Simulation summary

| formula | symmetry | system | theory | remark | result |
|---|---|---|---|---|---|
| HgBe4S2Te3 | R3m | - | PET-OMAD-S (machine-learned potential) | - | enthalpy of formation -0.42 eV/atom |
| ordered Cd0.75Hg0.25Te | Pmm2 | - | PET-OMat-S (machine-learned potential) | - | volume per atom 36.5 A^3/atom |
| ScPS4 (scandium thiophosphate) | P-1 | - | LDA | - | m_e* 0.95 mₑ |
| HfZr2Se6 | P-31c | (0001)-plane biaxial strain: +1% | rev-vdW-DF2 | - | ΔE vs. the undeformed cell 1.932 meV/atom; average in-plane stress (tensile positive) 1.269 GPa |
| Sn3HfS3Se5 | P3m1 | +2% biaxial strain in the (0001) plane | HSE06 | - | calculated lowest direct bandgap 1.761 eV; median of the energy distribution of optical transitions 5.182 eV |
| VBAsO | P4/nmm | - | SCAN | doubtful: it includes the strain energy of another functional's geometry | enthalpy of formation -0.58 eV/atom |
| B2AsBi | R3m | cell parameters taken from B2AsSb | PBEsol | - | density of electronic states g(E) within roughly 0.2 eV on either side of the Fermi level 0.048 states/eV per atom; Hill-averaged shear modulus G_H 87.38 GPa; E_Hill 216.7 GPa; C11 260.6 GPa; C12 83.14 GPa; C13 63.73 GPa |
| ZnRh7 | Fm-3m | - | HSE06 | doubtful | density of electronic states g(E) within roughly 0.2 eV on either side of the Fermi level 0.636 states/eV per atom |
| ordered LiCdP0.5Sb0.5 | R3m | - | HSE06 | - | calculated E_g 0.45 eV |
| CoTiVO4 | Cm | - | MACE-MPA-0 (machine-learned potential) | - | volume per atom 10.8 A^3/atom |
| Cs2TiCl4IBr | I4mm | - | MACE-MPA-0 (machine-learned potential) | - | Hill-averaged shear modulus G_H 4.28 GPa; E_Hill 10.38 GPa; C11 14.96 GPa; C12 4.98 GPa; C13 2.92 GPa; C33 7.07 GPa |
| MgCo6GaC2 | Fm-3m | -3% strain applied along the [111] axis | PET-OMat-S (machine-learned potential) | - | ΔE vs. the undeformed cell 7.014 meV/atom; uniaxial stress σ (positive in tension) -7.099 GPa |
| Ga4Al3As7 | R3 | - | r²SCAN | - | volume per atom 22.8 A^3/atom |
| Na2CaBe2F8 | R-3m | - | PET-MAD-S 1.6 (machine-learned potential) | - | lowest optical phonon frequency at Γ (imaginary shown as negative) -74.24 cm⁻¹ |
| LiCaFeO3 | C2 | - | r²SCAN | - | volume per atom 11.1 A^3/atom |
| Ru6Al4SiGe | C2/m | +0.5% uniaxial strain along [100] | r²SCAN | - | lattice parameter a 8.451 Å; b 5.931 Å; c lattice constant 6.630 Å; density ρ 8.595 g/cm³; average distance from each atom to its closest neighbor 2.541 Å; minimum first-shell distance around Si 2.503 Å |
| ordered Sn0.75Ge0.25O2 | C222 | - | r²SCAN | - | Hill-averaged shear modulus G_H 61.94 GPa; E_Hill 165.9 GPa; VRH Poisson's ratio 0.339; longitudinal sound speed in the polycrystalline material 6.488 km s⁻¹; polycrystalline transverse sound velocity 3.201 km s⁻¹ |
| RuCoNi2Si8 | R-3m | - | r²SCAN+rVV10+SOC | - | density of electronic states g(E) within roughly 0.4 eV on either side of the Fermi level 0.247 states/eV per atom |
| HfPd6Al | Amm2 | - | PET-MAD-S 1.6 (machine-learned potential) | - | bulk elastic modulus 160 GPa |
| Be2CuScTe4 | I-42m | - | SevenNet-l3i5 (machine-learned potential) | - | lowest optical phonon frequency at Γ (imaginary shown as negative) 60.01 cm⁻¹ |
| Ga4As3Bi | P-43m | strained +4.5% in shear between [001] and [110] | HSE06 | doubtful: the result may have an error that comes from the set-up or the analysis | ΔE vs. the undeformed cell 8.866 meV/atom; σ_shear 2.357 GPa |
| V2FeNi5 | Cmmm | - | TM | - | density of electronic states g(E) within roughly 0.2 eV on either side of the Fermi level 0.767 states/eV per atom; near-E_F spin polarization -42.38 %; max. atomic spin moment m_s 1.977 Bohr magnetons |
| KAg3ZrSe2S2 | Cmm2 | (001)-plane biaxial strain: +3% | HSE06 | - | lattice parameter a 8.951 Å; b 9.676 Å; c lattice constant 6.244 Å; density ρ 4.152 g/cm³; average distance from each atom to its closest neighbor 2.598 Å; minimum first-shell distance around Se 2.543 Å |
| LiScO2 (lithium scandate) | R-3m | - | PBEsol+U | - | m_e* 0.57 mₑ |
| Zr4RhMn | I422 | - | r²SCAN | - | volume per atom 19.6 A^3/atom |
| Hf2Nb2CN | P3m1 | - | OFR2 | - | density of electronic states g(E) within roughly 0.2 eV on either side of the Fermi level 0.626 states/eV per atom |
| La6Al2NO | Fm-3m | -3% biaxial strain in the (110) plane | PBEsol | - | volume per atom 24.0 A^3/atom |
| Ag2CeN2 | P-3m1 | +2.4% biaxial strain in the (0001) plane | optB88-vdW | - | density of electronic states g(E) within roughly 0.2 eV on either side of the Fermi level 0.104 states/eV per atom |
| Pb3Si4C2Ge5 | R3m | - | rSCAN | doubtful: it includes the strain energy of another functional's geometry | enthalpy of formation 0.58 eV/atom |
| B2PN | Amm2 | - | HSE06+BSE | - | median of the energy distribution of optical transitions 3.431 eV |
| SnGe2SeTe2 | P-3m1 | (11-20)-plane biaxial strain: +1% | r²SCAN | - | volume per atom 27.2 A^3/atom |
| SrPbTeO6 | P312 | - | PBEsol | - | C13 49.05 GPa; C33 88.11 GPa; C44 37.11 GPa; VRH Poisson's ratio 0.303; longitudinal sound speed in the polycrystalline material 4.695 km s⁻¹; polycrystalline transverse sound velocity 2.493 km s⁻¹ |